First-principles data

DFT-r2SCAN predicts that Hf2TaWSi2 (space group P-4m2) (remark: doubtful: the cell and its end members may not have kept one structure) has an energy relative to the composition-weighted average of HfTaSi and HfWSi in their P4/nmm forms of -32.11 meV/atom.